RuCo2NiSi4 (space group R-3m)
functional: r²SCAN
DOS near EF (about ±0.2 eV): 0.368 states/eV per atom

A15 Nb3Pb (space group Pm-3n)
functional: r²SCAN
remark: doubtful: the average over energy may be far from the value at the Fermi level itself, and can even change the other way
DOS near EF (about ±0.2 eV): 1.294 states/eV per atom

RhGe (space group Pm-3m), +2.25% shear strain between [110] and [001]
functional: SCAN
DOS near EF (about ±0.2 eV): 1.056 states/eV per atom
avg. Fermi velocity vF: 3.774 10⁵ m/s
E_strain: 1.041 meV per atom
shearing stress: 1.022 GPa

face-centered cubic Sc
functional: PBE
DOS near EF (about ±0.2 eV): 1.989 states/eV per atom
avg. Fermi velocity vF: 2.545 10⁵ m/s
E − E_hcp: 48.18 meV per atom